r2SCAN+rVV10 predicts that the etch step (*Si)2SiF2 + HF(g) + H2O(g) → (*Si)SiF3 + *SiH + H2O(g) (HF breaking the Si-Si back bond, with H2O as the proton's relay; once the site has reacted with 1 HF) on H-terminated Si0.5Ge0.5(100)-(2×1) with one H per dimer atom (scission of the 2.35 Å bond at the Si center initially coordinated by F (1.60 Å), F (1.61 Å), Si (2.34 Å) and Si (2.35 Å), 1.22 nm² cell) (remark: one random arrangement of the alloy) has a Δμz per cell (TS − initial surface, z pointing out of the surface) of 0.28 e Å, a TS Hirshfeld charge (reacting F atom) of -0.19 e, a TS Hirshfeld charge (reacting O atom) of -0.07 e and a post-reaction outward dipole of the simulation cell minus that of the pre-reaction surface (any gas-phase product excluded) of -0.07 e Å. LAK on r2SCAN geometries predicts that an O atom (bonded to 1 In and 2 Ga; 3.80 Å from the defect) at an O vacancy holding one H (charge -1; as H on metal; the missing O was bonded to 2 Ga and 2 Zn; nearest metals Ga at 1.8 Å, Zn at 2.5 Å, Ga at 2.9 Å, In at 3.3 Å and Zn at 3.5 Å) in low-density amorphous InGaZnO4 (5.24 g/cm³) (remark: such values missed their lab check; a learned potential made the glass; it may ionize in a larger cell; metals trap two of the electrons, and in HSE06 such forms are almost never as stable as charge +1; includes a lasting rearrangement of the glass) has a ¹⁷O quadrupole coupling C_Q (eQV_zz/h) of 4.98 MHz.